First-principles data

Within MACE-MPA-0 (machine-learned potential), GaIn2Te3 in I4/mmm is found to have an E_f of -0.29 eV/atom. A (010) slab of Nb3Ti3Zr in P21/m (11.8 Å thin film) was studied in DFT-HSE06, where its work function φ equals 4.42 eV.